DFT results

[r2SCAN] ordered HgS0.4Te0.6 (I-4m2, No. 119), (100) surface, 8.9 Å thick: ⟨d_NN⟩ = 2.618 Å, height difference between the highest and lowest nuclei in the film = 7.996 Å, shortest interatomic distance = 2.478 Å
[r2SCAN] LaZrNi2Ge2 (P-3m1, No. 164), (11-20) surface, 4.2 Å thick: ⟨d_NN⟩ = 2.522 Å, height difference between the highest and lowest nuclei in the film = 2.263 Å, shortest interatomic distance = 2.421 Å